| Compound | Space group | System | Method | Remark | Binding energy E_b of the defect pair (negative for attraction) [eV] |
|---|---|---|---|---|---|
| rhombohedral WAu9Sn2 | R3 | widely separated impurity pair | DFT-r2SCAN | doubtful | -0.417 |